Crystal	Space group	Functional	Density of states N(E) averaged over approximately EF ± 0.2 eV [states/eV per atom]
ordered ZnS0.2Se0.4Te0.4	I4mm	SCAN	0.151